DFT results

| Compound | Case | Theory | Remark | Result |
|---|---|---|---|---|
| polar orthorhombic (Pca21) HfO2 with La on 12.5% of the cation sites and compensating vacancies on 3.12% of the O sites, with the dopants filling adjacent cation planes in turn, normal to the polar phase's b axis | stress-free, Hf28La4O62 cell, single domain, axis 1 the long one and 3 along the polarization as counted from fluorite | HSE06 | not checked against measurements | d33 -2.4 pm/V; d31 -4.4 pm/V; d32 -2.0 pm/V; d15 -6.2 pm/V; d24 3.6 pm/V; thin-film piezoelectric coefficient d33,f along c, substrate-clamped -4.15 pm/V |
| wurtzite ZnO with In on 8.33% of the cation sites and compensating vacancies on 4.17% of the cation sites | stress-free, one quasi-random Zn42In4O48 cell, single domain | r²SCAN+rVV10 | this method missed its lab check | d33 23.8 pm/V; d31 -9.7 pm/V; d15 -13.1 pm/V; thin-film piezoelectric coefficient d33,f along c, substrate-clamped 11.99 pm/V |
| polar orthorhombic (Pca21) HfO2 with Ba on 3.12% of the cation sites and Mo on 3.12% of the cation sites | stress-free, one quasi-random Hf30BaMoO64 cell, single domain, axis 1 the long one and 3 along the polarization as counted from fluorite | r²SCAN+rVV10 | not checked against measurements; uncertain, as one strain is very soft; functionals disagree widely | d33 -2.6 pm/V |
| polar orthorhombic Hf0.5Zr0.5O2 (space group 29) with cation-site Tm at 6.25% and compensating O vacancies on 1.56% of the O sublattice | stress-free, one quasi-random Hf15Zr15Tm2O63 cell, single domain, axis 1 the long one and 3 along the polarization as counted from fluorite | HSE06 | not checked against measurements | d33 -1.4 pm/V; d31 -3.2 pm/V; d32 -2.1 pm/V; d15 -3.3 pm/V; d24 6.5 pm/V; thin-film piezoelectric coefficient d33,f along c, substrate-clamped -2.97 pm/V |